Calculated properties

gas-phase protonolysis TS for RhCl(CO)2 + CH3C(O)OH → Rh(CH3C(O)O)(CO)2 + HCl, singlet-state reaction | ωB97X-D3(BJ) | bond-breaking Rh···Cl distance 2.84 angstrom | Mayer bond order of the scissile rhodium–chlorine bond 0.23 | bond-breaking H···O distance 1.62 angstrom | Mayer bond order of the scissile hydrogen–oxygen bond 0.10 | forming Rh–O bond length 2.07 angstrom | Mayer bond order of the forming Rh-O bond 0.60
pre-reaction complex of the gas-phase protolysis RhCl(PF3)2 + (CH3)2NNH2 → Rh(CH3N(CH3)NH)(PF3)2 + HCl, singlet state | ωB97X-D3(BJ) | rhodium–chlorine distance for the bond that the reaction cleaves 2.33 angstrom | MBO(Rh–Cl) for the bond broken during the reaction 0.74 | hydrogen–nitrogen distance for the bond that the reaction cleaves 1.03 angstrom | MBO(H–N) for the bond broken during the reaction 0.92 | Rh-N internuclear distance for the bond formed in going from reactants to products 2.14 angstrom | Rh-N Mayer bond order (bond formed by the reaction) 0.44
gas-phase ligand-exchange intermediate (reactants RhCl(PF3)2 + Al(C2H5)3, products Rh(C2H5)(PF3)2 + Al(C2H5)2Cl), spin singlet, original and newly formed bonds coexisting | ωB97X-D3(BJ) | rhodium–chlorine distance for the bond that the reaction cleaves 2.41 angstrom | MBO(Rh–Cl) for the bond broken during the reaction 0.55 | aluminum–carbon distance for the bond that the reaction cleaves 2.31 angstrom | MBO(Al–C) for the bond broken during the reaction 0.34 | Rh-C internuclear distance for the bond formed in going from reactants to products 2.19 angstrom | Rh-C Mayer bond order (bond formed by the reaction) 0.62